DFT results

β-SiC, phosphorus substituting for carbon, charge +1, no free-carrier scattering, 1e20 defects/cm³
functional: PBEsol (partly with r²SCAN force constants) + T-matrix and Boltzmann transport
remark: the same calculation in r2SCAN missed its lab check on dopants that give free carriers; the defect's scattering is probably a little low; may not be converged in the phonon mesh
κph at 300 K for a 20 nm phonon-boundary scattering length: 31.0 W/m·K
κph at 300 K for a 100 nm phonon-boundary scattering length: 73.9 W/m·K
κph at 300 K for a 1000 nm phonon-boundary scattering length: 152 W/m·K